monoclinic P21/c Hf₀.₅Zr₀.₅O₂ with 12.5% cation-site Ga doping and 3.12% of O sites vacant for charge compensation, coherent with the (001) plane of the polar phase at -2% biaxial strain, in its own most stable orientation, one SQS supercell (Hf₁₄Zr₁₄Ga₄O₆₂) | r2SCAN (remark: not checked against measurements) | calculated electronic band gap (counting any defect levels) 4.25 eV
m-phase HfO₂ (P21/c), V dopant at 12.5% of cation sites, compensating cation vacancies at 3.12% of cation sites, zero pressure, one Hf₂₇V₄O₆₄ SQS | LDA (remark: not checked against measurements) | calculated electronic band gap (counting any defect levels) 2.02 eV
wurtzite AlN with 27.1% Sc on the cation sublattice, (0001) epitaxial film, biaxial strain of -1%, alloy modelled by one Al₃₅Sc₁₃N₄₈ SQS, spatially uniform P reversal passing through hexagonal BN-like layers | HSE06 on r2SCAN+rVV10 geometries | calculated electronic band gap (at the transition state) 2.77 eV
wurtzite-structure GaN containing 25 at.% magnesium and 25 at.% germanium relative to total cations, zero pressure, one Ga₂₄Mg₁₂Ge₁₂N₄₈ SQS | HSE06 (remark: this method missed its lab check) | calculated electronic band gap (counting any defect levels) 2.46 eV
wurtzite AlN with Mg on 8.33% of the cation sites and Si on 8.33% of the cation sites, (0001) film at -2% biaxial strain, one quasi-random Al40Mg4Si4N48 cell | HSE06 on r2SCAN+rVV10 geometries (remark: this method missed its lab check) | calculated electronic band gap (counting any defect levels) 5.20 eV
(101̄0) 180° domain wall in R3c LiNbO₃, X DW, -3% biaxial strain ⊥ P_s | HSE06 on r2SCAN+rVV10 geometries (remark: not checked against measurements) | calculated electronic band gap (of a single domain, on the supercell's k-mesh) 5.04 eV | calculated electronic band gap (with the walls, on the supercell's k-mesh) 4.27 eV | valence band edge relative to the single-domain value 0.18 eV | conduction band edge relative to a single domain's -0.59 eV
AlN:Be (layered hexagonal, planarity enforced, Be = 12.5% of cations, compensating V_N = 4.17% of N sites), zero pressure, one Al₄₂Be₆N₄₆ SQS | HSE06 on r2SCAN+rVV10 geometries (remark: this method missed its lab check) | calculated electronic band gap (counting any defect levels) 2.26 eV
perovskite-phase CaZrO₃, (001) film, -3% epitaxial strain, P21/m structure | r2SCAN+rVV10 (remark: not checked against measurements) | calculated electronic band gap 4.55 eV
polar orthorhombic ZrO₂ (space group 29) with a cation-site Sn fraction of 6.25%, zero pressure, one Zr₃₀Sn₂O₆₄ SQS | HSE06 on r2SCAN+rVV10 geometries (remark: not checked against measurements) | calculated electronic band gap (counting any defect levels) 5.29 eV
monoclinic P21/c Hf₀.₅Zr₀.₅O₂ with 3.12% cation-site Ba doping and 1.56% of O sites vacant for charge compensation, coherent with the (111) plane of the polar phase at +2% biaxial strain, in its own most stable orientation, one SQS supercell (Zr₁₆Hf₁₅BaO₆₃) | HSE06 on r2SCAN+rVV10 geometries (remark: not checked against measurements) | calculated electronic band gap (counting any defect levels) 5.38 eV
P42/nmc tetragonal Hf₀.₅Zr₀.₅O₂ containing 6.25% cerium on the metal sites, coherent with the (111) plane of the polar phase at -1% biaxial strain, in its own most stable orientation, one SQS supercell (Hf₁₅Zr₁₅Ce₂O₆₄) | HSE06 on r2SCAN+rVV10 geometries (remark: not checked against measurements) | calculated electronic band gap (counting any defect levels) 4.27 eV
a bilayer of GaSe-type In2SSe (Se-In-In-S from the bottom) on InSe in AbbA CaaC stacking, sites lettered from the bottom, anions in capitals, strained to a common lattice | HSE06 on r2SCAN+rVV10 geometries (remark: not checked against measurements) | calculated electronic band gap 1.94 eV